Computed values

At the r2SCAN level, amorphous Mg0.7Ti0.3O0.95N0.24 on GaN (remark: a learned potential made the glass) shows a ρ (insulator) of 3.171 g/cc and an optical permittivity of the dielectric of 3.933.
According to r2SCAN, a-Ba₀.₆Hf₀.₄O₁.₄/4H-SiC (remark: a learned potential made the glass) has a ρ (insulator) of 6.249 g/cc and an optical permittivity of the dielectric of 3.416.